Computed values

α-quartz SiO<sub>2</sub>(0001) with 9.7 geminal OH groups per nm², etch step (*O)2SiF2 + HF(g) + NH3(g) → (*O)SiF3 + *OH + NH3(g) (HF breaking the Si-O back bond, with NH3 as the proton's relay), 1.44 nm² supercell | r2SCAN+rVV10 (remark: the saddle covers only a later part of the step) | Bader charge of the reacting O atom at the transition state -1.55 e | Bader charge of the reacting Si atom at the transition state 3.38 e | Bader charge of the reacting F atom at the transition state -0.87 e | Bader charge of the reacting N atom at the transition state -1.10 e